Computed values

We ran r2SCAN meta-GGA on AlCuIrNb (F-43m) (remark: without LO-TO splitting) and found that its ω_max(Γ) is 285 cm^-1.

When FeNi (Cmmm) is calculated with MEAM (force field) (remark: without LO-TO splitting), the ω_max(Γ) is 272 cm^-1.

When half-Heusler TiPtGe (F-43m) (-0.8% biaxial strain in the (001) plane) is calculated with r2SCAN meta-GGA (remark: without LO-TO splitting), the ω_max(Γ) is 254 cm^-1.

We ran r2SCAN meta-GGA on Ba5SSe4 (Immm) (remark: without LO-TO splitting) and found that its ω_max(Γ) is 194 cm^-1.

When LuCo2Ge2 (I4/mmm) (+3% uniaxial strain along [001]) is calculated with r2SCAN meta-GGA (remark: without LO-TO splitting), the ω_max(Γ) is 315 cm^-1.

When BaGaPt4 (F-43m) is calculated with DFT (PBEsol) (remark: without LO-TO splitting), the ω_max(Γ) is 214 cm^-1.

We ran r2SCAN meta-GGA on AgBiOTe (P4/nmm) (remark: without LO-TO splitting) and found that its ω_max(Γ) is 374 cm^-1.

When BaGeO6Te (P-6c2) is calculated with DFT (PBEsol) (remark: without LO-TO splitting), the ω_max(Γ) is 708 cm^-1.

We ran optPBE-vdW on NbO4Sc (C2/c) (remark: without LO-TO splitting) and found that its ω_max(Γ) is 785 cm^-1.

We ran r2SCAN meta-GGA on F5LiORb2Zr (I4mm) (remark: without LO-TO splitting) and found that its ω_max(Γ) is 748 cm^-1.

We ran HSE06 hybrid DFT on CdGeLi2S2Te2 (Fmm2) (remark: without LO-TO splitting) and found that its ω_max(Γ) is 376 cm^-1.

We ran MACE-MPA-0 (machine-learned potential) on GaScInN3 (P2/m) (remark: without LO-TO splitting) and found that its ω_max(Γ) is 576 cm^-1.

We ran r2SCAN meta-GGA on SeSiZr3 (Cmcm) (remark: without LO-TO splitting) and found that its ω_max(Γ) is 350 cm^-1.

We ran HSE06 hybrid DFT on full-Heusler TiFe2Ge (Fm-3m) (remark: without LO-TO splitting) and found that its ω_max(Γ) is 323 cm^-1.

We ran PET-OMAD-S (machine-learned potential) on O2Se (P212121) (remark: without LO-TO splitting) and found that its ω_max(Γ) is 921 cm^-1.

When Sb4BNAs4 (I-4) is calculated with DFT (PBEsol) (remark: without LO-TO splitting), the ω_max(Γ) is 607 cm^-1.

We ran PET-MAD-S 1.6 (machine-learned potential) on As4CsRbV2 (F-43m) (remark: without LO-TO splitting) and found that its ω_max(Γ) is 369 cm^-1.

When ScAgCuIn (F-43m) (-1% biaxial strain in the (001) plane) is calculated with PET-OMat-S (machine-learned potential) (remark: without LO-TO splitting), the ω_max(Γ) is 203 cm^-1.

When Rh2As (Fm-3m) is calculated with DFT (PBEsol) (remark: without LO-TO splitting), the ω_max(Γ) is 251 cm^-1.

When AsLa2N (P4/mmm) is calculated with HSE06 hybrid DFT (remark: without LO-TO splitting), the ω_max(Γ) is 210 cm^-1.

We ran r2SCAN meta-GGA on S2Se2Sn7Te3 (C2/m) (remark: without LO-TO splitting) and found that its ω_max(Γ) is 177 cm^-1.

When SSeV (P3m1) (in the HfSSe lattice) is calculated with rVV10 (remark: without LO-TO splitting), the ω_max(Γ) is 311 cm^-1.

We ran PBEsol+D3(BJ) on AsCaClMg (R-3m) (remark: doubtful: it relaxed to a cell whose proportions differ from the given one's by over 8%; without LO-TO splitting) and found that its ω_max(Γ) is 299 cm^-1.

We ran PET-OMat-S (machine-learned potential) on Y2Co2Cu (Immm) (remark: without LO-TO splitting) and found that its ω_max(Γ) is 209 cm^-1.